Computed values

r2SCAN meta-GGA run on MnZnS2 [P3m1], (11-20) slab, 3.8 Å film (remark: not the ground state) finished: ionization energy = 5.67 eV
DFT (PBEsol) run on LuGaO3 [C2/m] (remark: without LO-TO splitting) finished: highest zone-center phonon frequency = 713 cm-1
PET-OMat-S (machine-learned potential) run on orthorhombic MgSiN2 [Pna21], neutral Mg vacancy, 32-atom cell, from the pure elements finished: formation energy = 5.93 eV
PET-OMat-S+D3(BJ) (machine-learned potential) run on HZO [P2_1], (001) slab, 10.6 Å film finished: surface energy = 2.46 J/m2
DFT-LDA run on IrPtGeSi [Pmc2_1], (010) slab, 12.2 Å film (remark: doubtful: it includes the strain energy of another functional's geometry) finished: surface energy = 2.41 J/m2
PBE0@PBE run on NaInTe2 [I4/mcm], (101) slab, 5.4 Å film finished: ionization energy = 4.99 eV
PET-OMat-S (machine-learned potential) run on GaAlNAs [Pmm2], Si substituting for N, 1 in 8 finished: substitution energy = 1.38 eV
r2SCAN meta-GGA run on Al3InGa2P3As3 [Cm] (remark: doubtful: it includes the strain energy of another functional's geometry) finished: formation energy = -0.55 eV/atom
DFT-LDA run on BiSc3Se2TeS3, free-standing 2D crystal (remark: doubtful: it includes the strain energy of another functional's geometry) finished: formation energy = -1.38 eV/atom
PET-MAD-S 1.6 (machine-learned potential) run on AgCuPdSn [Pmn2_1], (100) slab, 9.0 Å film finished: surface energy = 0.96 J/m2
DFT (PBE) run on CdO [F-43m] finished: lattice constant a = 5.134 Å, density = 6.302 g/cm³, mean distance to the nearest neighbour = 2.223 Å, mean distance from Cd to its 4 nearest neighbours = 2.223 Å; vs experiment: CdO (rock-salt, Fm-3m): density 8.15 g/cm³
SevenNet-0 (machine-learned potential) run on β-Si3N4 [P63/m], (0001) surface, 5.9 Å film finished: surface energy = 2.64 J/m2; vs experiment: Si3N4 (phase not stated): mean surface energy 1.8 J/m² (clean powder)